DFT results

* Cs$_{5}$HBr$_{4}$(110) in I4/mmm, 10.7 Å thick layer: mBEEF ionization energy 4.03 eV
* In4GaP4As in I-4m2, (100) surface, 4.1 Å film: vdW-DF2 ionization energy 5.38 eV
* V$_{2}$CuF$_{12}$ in P$\bar{1}$, freestanding sheet, 1-layer-thick film: r2SCAN+D3(BJ)-ATM ionization energy 8.25 eV
* HfPbO$_{3}$(11$\bar{2}$0) in R$\bar{3}$, 5.6 Å thick layer: vdW-DF2 ionization energy 5.92 eV
* LaHBr$_{2}$ in P6$_{3}$/mmc, freestanding sheet, 2-layer: EV93 ionization energy 6.90 eV
* Al$_{3}$PAs$_{2}$(100) in C2, 11.9 Å thick layer: HISS ionization energy 6.22 eV
* ordered InP$_{0.25}$As$_{0.75}$(100) in Pmn2$_{1}$, 6.4 Å thick layer: HISS ionization energy 5.60 eV
* KAsSeO$_{6}$(11$\bar{2}$0) in P312, 7.3 Å thick layer: DFT-HSE06 ionization energy 8.40 eV